Calculated properties

Formula	Case	Functional	Remark	n-type barrier-height shift at the top interface compared with the unmodified one [eV]
short-circuited W(110)/Pca2_1-Hf0.5Zr0.5O2(001)/W(110) heterostructure	8 cation planes, ordered alloy film, bcc W strained in-plane to the film, monodomain with abrupt interfaces, P from cubic fluorite, top electrode's first atomic layer swapped entirely for Mo, down-polarized (away from the top interface)	TASK on r2SCAN+rVV10 geometries	not checked against measurements	0.07